First-principles data

HfO2 in P42/nmc, interstitial C, with the pure elements as reservoirs by HSE (remark: a lower state may be missing; not checked against measurements) -> formation energy ΔEf with the Fermi level at the center of the bandgap 3.73 eV, stable charge state q at midgap EF 4 e, E_f(q = +4, EF = E_VBM) -8.90 eV, E_f(q = +2, EF = E_VBM) -1.63 eV, E_f(q = 0, EF = E_VBM) 6.52 eV
C40 MoSi₂, Co in an interstitial position (Coᵢ), chemical potentials referenced to the elemental phases by rev-vdW-DF2 with HSE06 band edges (remark: an unsure finite-size correction; a lower state may be missing; not checked against measurements) -> formation energy ΔEf with the Fermi level at the center of the bandgap 1.89 eV, stable charge state q at midgap EF -1 e